DFT results

The (11-20) surface of rhombohedral NdOF (space group R-3m) (3.9 Å film) was studied in GGA-PBEsol, where its calculated E<sub>gap</sub> equals 0.22 eV.
Within DSH, Zr<sub>2</sub>PbBaO<sub>6</sub> (space group #44) is found to have a calculated E<sub>gap</sub> of 5.48 eV.
The (10-11) surface of ScCr6Ge6 (space group P6/mmm) (11.5 Å film) was studied in HISS, where its calculated E<sub>gap</sub> equals 0.00 eV.
Within HSE, the BiAu(110) surface (space group #225) (18.6 Å thick film) is found to have a calculated E<sub>gap</sub> of 0.00 eV.
the Bi<sub>2</sub>Ni<sub>2</sub>ZrMg(110) surface (space group #122) (8.7 Å thick film) was studied in HSE, where its calculated E<sub>gap</sub> equals 0.33 eV.
Within HSE, the SnTi<sub>2</sub>Ca<sub>2</sub>O<sub>8</sub>(110) surface (space group #12) (10.5 Å thick film) is found to have a calculated E<sub>gap</sub> of 4.74 eV.
Si<sub>2</sub>OSe<sub>3</sub> (space group #12) was studied in r²SCAN, where its calculated E<sub>gap</sub> equals 2.56 eV.
A film with its surfaces parallel to the (100) planes of In<sub>3</sub>Y<sub>4</sub>Mg (slab thickness ca. 10 Å, Miller indices {110} referred to the underlying cubic lattice) was studied in GGA-PBEsol, where its calculated E<sub>gap</sub> equals 0.00 eV.
HgBe<sub>3</sub>S<sub>4</sub> (space group #215) was studied in AM05, where its calculated E<sub>gap</sub> equals 2.30 eV.
AlAg<sub>4</sub>Sc<sub>5</sub> (space group #123) was studied in HSE, where its calculated E<sub>gap</sub> equals 0.00 eV.
Within GGA-PBEsol, the LaSeCl(100) surface (space group #62) (18.8 Å thick film) is found to have a calculated E<sub>gap</sub> of 1.15 eV.
Within GGA-PBEsol, the AcSCl(110) surface (space group #216) (17.2 Å thick film) is found to have a calculated E<sub>gap</sub> of 3.11 eV.
the Rb<sub>4</sub>SeTe(11-20) surface (space group #166) (11.6 Å thick film) was studied in HSE, where its calculated E<sub>gap</sub> equals 2.26 eV.
Cu<sub>2</sub>AgPd<sub>3</sub> (space group #164) was studied in r²SCAN+SOC, where its calculated E<sub>gap</sub> equals 0.00 eV.
Within HSE, HgCdS<sub>2</sub> (space group #33) is found to have a calculated E<sub>gap</sub> of 1.29 eV.
Within r²SCAN, YLa<sub>4</sub>Se<sub>5</sub> (space group #87) is found to have a calculated E<sub>gap</sub> of 0.00 eV.
Within GGA-PBEsol, the Sc<sub>5</sub>C(11-20) surface (space group #166) (9.8 Å thick film) is found to have a calculated E<sub>gap</sub> of 0.00 eV.
Within HSE, ZrTiSb2 (space group P21) is found to have a calculated E<sub>gap</sub> of 0.00 eV.
Within HISS, the (110) surface of YAlC (space group Cmcm) (16.2 Å film) is found to have a calculated E<sub>gap</sub> of 0.00 eV.
A film with its surfaces parallel to the (100) planes of Ni<sub>4</sub>Co<sub>4</sub>Mn (~11 Å thick, indexed on the ordered crystal's axes, outermost Ni replaced by Pt) was studied in r²SCAN, where its calculated E<sub>gap</sub> equals 0.00 eV.
Within LDA, NbTa<sub>6</sub> (space group #148) is found to have a calculated E<sub>gap</sub> of 0.00 eV.
Within HSE, LaYGa2 (space group P4/mmm) is found to have a calculated E<sub>gap</sub> of 0.00 eV.
C14 Laves phase Na<sub>2</sub>K was studied in r²SCAN, where its calculated E<sub>gap</sub> equals 0.00 eV.
SnGaCu<sub>6</sub> (space group #187) was studied in AM05, where its calculated E<sub>gap</sub> equals 0.00 eV.